AuIn<sub>2</sub>SnBi (P3m1) was studied in PET-OMat-S (machine-learned potential), where its incompressibility equals 40 GPa.
LiFeF<sub>6</sub> (R-3) was studied in PET-OMat-S (machine-learned potential), where its incompressibility equals 8 GPa.
CeRh<sub>3</sub>B (Pm-3m) was studied in CHGNet 0.3.0 (machine-learned potential), where its incompressibility equals 205 GPa.
Within DFT-PBEsol, ScCuSO (R3m) is found to have an incompressibility of 103 GPa.